First-principles data

clean Ir(111) surface, surface Ir atom (bonded to 9 Ir, and to N and Ti of the adsorbate; 0.2 Å above the adsorbate-free surface's top heavy atom) beside the adsorbed product of the step Ti(NMe2)3* → Ti(NMe2)2* + NMe2* (earlier: Ti(NMe2)4 dissociates at its bond to NMe2), θ = 0.98 nm⁻²
functional: r2SCAN+rVV10
remark: the product may have lower forms
shortest Ir–Ir bond: 2.68 Å
largest bond length d(Ir–Ir): 2.82 Å
interatomic distance of the Ir-N bond (substrate to adsorbate): 2.17 Å
interatomic distance of the Ir-Ti bond (substrate to adsorbate): 2.74 Å

clean wurtzite ZnO(10-10), surface O atom (bonded to 2 Zn, and to Si of the adsorbate; 0.2 Å above the adsorbate-free surface's top heavy atom) beside reacted SiH2I2 (split into H2ISi (on O and Zn) and I (on Zn)), θ = 0.75 nm⁻²
functional: HSE06 ΔSCF on r2SCAN+rVV10 geometries
remark: its lab check passed, but had no case like this; other products may be lower
O 1s binding energy (referenced to the vacuum level of the adsorbate-free surface, calibrated to one measured line): 536.50 eV
XPS chemical shift of O 1s from the substrate component: 1.13 eV

fluorinated anatase TiO2(001), with 4.7 terminal F per nm², after replacing 2.3 O per nm² by 2 F each, removal of one surface atom as TiF4(g), 1.28 nm² cell
functional: RPBE//r2SCAN+rVV10
remark: not checked against measurements; a rebuilt layer, which a real surface needn't reach; an upper bound
minimum removal energy over the sites sampled, any ligands coming from the surface: 2.23 eV

rhombohedral lanthanum aluminium oxide in R-3c, pair made of substitutional N on the O site and an O vacancy, lowest formation energy configuration for each q
functional: HSE06
remark: rough, as the host's stress is far from linear; the supercell may bias an open shell's anisotropy; not checked against measurements
defect level E(0/-1) − Ev, hydrostatic strain with ΔV/V₀ = -1.5%: 4.105 eV
defect level E(0/-1) − Ev, hydrostatic strain with ΔV/V₀ = +1.5%: 4.100 eV
thermodynamic transition level ε(0/-1) relative to the valence band maximum under +2% biaxial strain in the (001) plane: 4.028 eV
Fermi level above EV at which the stable charge state changes between 0 and -1, for the lowest-energy defect orientation at -1% strain under uniaxial stress along [100]: 4.020 eV
Fermi level above EV at which the stable charge state changes between 0 and -1, for the lowest-energy defect orientation at +1% strain under uniaxial stress along [100]: 4.058 eV

molybdenum monocarbide in P-6m2, substitutional Au on the C site, element-rich limits at μi = μi(pure element) or where a vacancy formation energy reaches zero, other compounds neglected
functional: r2SCAN
remark: not checked against measurements
solution energy of Au under Mo-rich conditions, relative to bulk Au: 8.18 eV
solution energy of Au under C-rich conditions, relative to bulk Au: 8.60 eV

gaseous FeI2, name: iron diiodide
functional: G0W0@ωB97X-D3(BJ)//ωB97X-D3(BJ)
remark: not checked against measurements
electron binding energy of occupied level 13, numbered downward from the highest with degenerate levels taken together: 20.9 eV
electron binding energy of occupied level 14, numbered downward from the highest with degenerate levels taken together: 21.2 eV

rutile germanium(IV) oxide, substitutional Pt on the Ge site, charge +1, spin 1/2, about D2h symmetry, nucleus: O with 1 Pt at 1.91 Å and 2 Ge at 1.92 Å, 1.91 Å from the atom with the most spin, mean of 2 alike
functional: DD-PBE0 on HSE06 geometries
¹⁷O Fermi contact term: -15.2 MHz
¹⁷O anisotropic hfi parameter (A∥ − a)/2: -26.4 MHz
N↑ − N↓ in the atom's Voronoi cell: 0.152 electrons

the gas-phase abstraction VCl4 + CH3 → VCl3 + CH3Cl
functional: ωB97X-D3(BJ)
ΔS‡ for the triplet channel referenced to the isolated reactants (T = 298 K, p = 1 bar): -105.9 J/(mol K)
change in zero-point energy on going from the free reactants to the triplet transition state: 6.7 kJ/mol

clean GaAs(110), C atom (bonded to O and Co; one of 2 alike) of intact adsorbed CoCp(CO)2, θ = 0.74 nm⁻²
functional: r2SCAN+rVV10
d_C-O: 1.14 Å
d_C-Co: 1.74 Å
z coordinate relative to the highest non-hydrogen atom of the slab without adsorbate: 2.7 Å

Rh(EtCp)(CO)2 adsorbed on Rh(111) precovered with 10.2 H per nm², 1.57 nm² cell
functional: rev-vdW-DF2
adsorbate net charge from Bader charge analysis: -0.01 e
adsorption-induced work function change: -0.77 eV
maximum harmonic vibrational wavenumber of the adsorbate: 3158 cm⁻¹

reaction Ni(acac)2(g) + SiH(CH3)3(g) → Ni(s) + SiH3OC(CH3)(CHC(CH3)(O))(g) + 7/2 C2H4(g) + CO2(g), acac: acetylacetonate
functional: ωB97M(2) with measured sublimation enthalpies
remark: the same calculation in ωB97M-V missed its lab check
ΔrH(298 K): 3.67 eV

aqueous [TaO(OH)4(H2O)]⁻ + C2H5NO2 ⇌ [TaO(C2H4NO2)(OH)3]⁻ + 2 H2O, ligand, in any protonation state: acetohydroxamate
functional: r2SCAN-D4/SMD//B3LYP-D4 with no outer waters
remark: not checked against measurements, and ωB97M-V/SMD's mean absolute error on binding constants is 9.3 log units
log Keq at 25 °C: 8.5

reaction Ru(PhEt)* → Ru* + PhEt* on Ru(10-11), PhEt: ethylbenzene
functional: rev-vdW-DF2
remark: DFT didn't follow the whole path
stretched Ru-C bond length in the TS geometry (bond breaking): 2.13 Å
magnitude of the TS imaginary frequency with the slab atoms held fixed: 32 cm⁻¹
net Bader charge of the adsorbate at the transition state: -0.08 e
ZPE(TS) − ZPE(reactant state): -0.09 eV

reaction RuCp2* → Ru(Cp)* + (Cp)* on Al-terminated RuAl(100) precovered with 5.0 C2H5 per nm², slab cell with a surface area of 1.61 nm²
functional: rev-vdW-DF2
remark: this method missed its lab check on clean surfaces' barriers; a lower path may have been missed; DFT didn't follow the whole path
barrier height from the adsorbed reactant to the transition state: 3.10 eV
apparent activation barrier, referenced to the gas-phase reactant: 2.65 eV

amorphous gallium-zinc oxide (2:1 Ga:Zn), O atom (bonded to 3 Ga; 2.64 Å from the defect) at an O vacancy (charge +2; the missing O was bonded to 2 Ga and 1 Zn; nearest metals Zn at 1.9 Å, Ga at 2.5 Å, Ga at 2.8 Å, Ga at 2.8 Å and Ga at 3.2 Å)
functional: r2SCAN
remark: such values missed their lab check; a learned potential made the glass
¹⁷O quadrupole coupling C_Q (eQV_zz/h): 6.64 MHz
asymmetry parameter of the nuclear quadrupole interaction: 0.26

4H-carborundum in P6_3mc, Pt interstitial defect, 4H polytype, charge -1, spin 1/2, about C1 symmetry, nucleus: Si with 2 C at 1.81 to 1.85 Å, 1 Pt at 2.13 Å and 2 Si at 2.54 to 2.57 Å, with the most spin
functional: PBEsol on HSE06 geometries
remark: the isotropic part lacks core polarization
²⁹Si isotropic hyperfine coupling constant: -279 MHz
b(²⁹Si) (A∥ = a + 2b): -35.3 MHz

Ru substituting for one Ti atom 4.2 Å beneath the Si-terminated (021) surface of C49-TiSi2, b the longest axis and a the shortest
functional: BEEF-vdW on rescaled rev-vdW-DF2 geometries
remark: the same calculation in rev-vdW-DF2 missed its lab check on pure metals; the real surface would probably be partly covered by its own adatoms
ΔE_sub (Ru from Ru(s), Ti to Ti(s)): 1.60 eV
E_segr from a like site at 4.5 Å depth to this site (negative if exothermic): -0.06 eV

amorphous InGaZnO_x (In/Ga/Zn molar ratio 3/2/1), O atom (bonded to 1 In and 2 Ga at 1.83 to 2.11 Å), defect-free quenched configuration #8
functional: LAK on r2SCAN geometries
remark: such values missed their lab check; a learned potential made the glass
¹⁷O quadrupole coupling C_Q (eQV_zz/h): 5.12 MHz

amorphous InGaZnO_x (In/Ga/Zn molar ratio 1/3/2), O atom (neighbours Ga at 1.83 Å (which has 4 O), Ga at 1.90 Å (4 O), In at 2.26 Å (6 O)), pristine, quenched model 7, 1 eV broadening, energies calibrated against the measured ZnO peak
functional: r2SCAN with a full core hole
remark: such values missed their lab check; a learned potential made the glass
photon energy at which the O K-edge absorption cross section first reaches 0.25 Mb: 532.34 eV
O K-edge XAS intensity-weighted average energy (IWAE, 528–548 eV): 538.47 eV
energy of the 1st of 2 peaks in the oxygen K-edge X-ray absorption spectrum: 534.2 eV
position of the 2nd of 2 oxygen K-edge absorption peaks: 539.1 eV

aqueous cleavage of the Si-O bond of Si(OSi(OH)3)2(OH)-OSi(OH)3 (a cluster model of SiO2) by H3PO4, associative attack at 1 molar etchant, with 3 more water molecules included explicitly
functional: ωB97M-V/SMD//B3LYP-D4
remark: this method missed its lab check
Eel(reactant complex) − Eel(separated reactants): -68.5 kJ/mol
relative electronic energy of TS1 (Si–O bond forming, separated reactants = 0): -27.0 kJ/mol
relative electronic energy of the first intermediate (adduct, separated reactants = 0): -35.4 kJ/mol
electronic energy of the hydrogen-transfer transition state (TS2) referenced to the infinitely separated reactants: -13.7 kJ/mol
ΔE_elec of INT2 (adduct) vs. separated reactants: -29.0 kJ/mol
ΔEel of the Si–O bond-breaking transition state TS3 vs. separated reactants: -28.0 kJ/mol

alpha-Al2O3 in R-3c, Ga on Al's site next to Mg on Al's site, charge +2, spin 3/2, about C1 symmetry, nucleus: O with 3 Al at 1.90 to 2.00 Å, with the most spin
functional: DD-PBE0 on HSE06 geometries
¹⁷O Fermi contact term: -20.9 MHz
¹⁷O anisotropic hfi parameter (A∥ − a)/2: -42.4 MHz
¹⁷O quadrupole coupling constant: -13.4 MHz
N↑ − N↓ in the atom's Voronoi cell: 0.843 electrons

ordered GeSe0.75S0.25 in P-1, Mo interstitial defect, alloy with ordered site occupancies
functional: r2SCAN+rVV10 with HSE06 band edges
remark: a lower state may be missing
ZPL position for electron capture by a center of charge +2: 0.74 eV

the aqueous oxidation of the Si-Ge bond of Si(OH)2-Ge on an edge of a ten-atom cage cut from silicon and capped with H, as on a (100) face, with Si elsewhere (a cluster model of SiGe) by HO2⁻, 3 further explicit waters, etchant at 1 mol/L, multistep oxidation
functional: ωB97M-V/SMD//B3LYP-D4
remark: this method missed its lab check; ωB97M-V's barriers for Ge and SiGe are far above those from measured etch rates
ΔG‡ at 25 °C (maximum rise in G from the reactants or any prior minimum): 40.3 kJ/mol
decadic logarithm of the Eyring–Polanyi rate per bond in s⁻¹ at 25 °C with etchant at 1 mol dm⁻³: 5.7
log10 k_Eyring (second order, per bond, k in L mol⁻¹ s⁻¹, dilute limit, 25 °C): 9.5

H2S/zb-ZnS(110) (one molecule per top-layer Zn, 1/3 dissociated into SH and H), band of the wag of SH2 bonded to Zn (the highest in wavenumber of 3 such; one mode per cell) at the reacting site after the step S-H* + MoO2Cl2 → S-MoO2Cl* + HCl, 1.2 nm² per periodic cell
functional: PBEsol
remark: not checked against measurements; the product may have lower forms; rough, from few k-points
in-plane infrared intensity Ix + Iy per cell: 1.5 km/mol